Calculated properties

first intermediate in the aqueous cleavage of the Ti-O bond of Ti(OSiH3)2(OH)-OSiH3 (a cluster model of a silicate of Ti) by HF, 3 further explicit waters, etchant at 1 mol/L, a path on which the metal first binds the new group; at this point: with the bond whole and a new group other than water on the metal / B3LYP-D4/C-PCM / Ti(central)–O(leaving) bond length: 1.848 Å / internuclear separation R(Ti–F) of the new bond: 1.875 Å / angle subtended at the central atom by the added group and the leaving group: 161 °
gas-phase ligand exchange Ti(CH3CH(CH3)O)4 + Al(CH3)3 → Ti(CH3CH(CH3)O)3(CH3) + Al(CH3CH(CH3)O)(CH3)2 / ωB97X-D3(BJ) / d(Ti-O) for the reacting bond of reactant 1: 1.80 Å / MBO of the reacting Ti–O bond in reactant 1: 0.97 / Hirshfeld charge of Ti in the first reactant: 0.60 e / internuclear distance of the reacting Al–C bond in the second reactant: 1.96 Å / MBO(Al–C) for the reacting bond in the second reactant: 1.05 / Al Hirshfeld charge (reactant 2): 0.59 e